First-principles data

Crystal; Space group; Case; Theory; Remark; Result
Li5AgIn4Al2Te12; C2; -; Meep, on r2SCAN with the gap of HSE06; -; "wire-grid extinction ratio at 248 nm 57.8 dB; wire-grid transmittance at 248 nm 41 %"
PaU3MoRe; P3m1; -; r2SCAN+rVV10; -; volume 18.3 Å³/atom
WSeS (tungsten sulfoselenide); P-6m2; (11-20) surface plane; r2SCAN+rVV10; -; surface energy 2.03 J/m2
Ti3Po2O10; Pbcn; -; HSE06, of the electrons alone, at long wavelengths; -; "refractive index 2.518; birefringence 0.115"
TmOBr; P4/nmm; -; r2SCAN+D4; -; energy of formation -3.31 eV/atom
Mn4B6O13; I-43m; (310) surface; r2SCAN+U; may be polar; surface energy 1.25 J/m2
Zn2BeO3; Cmc21; (100) surface plane; DFT-r2SCAN; -; surface energy 1.24 J/m2
LiMg2O2F; P-3m1; -; r2SCAN+U; -; density 2.97 g/cm³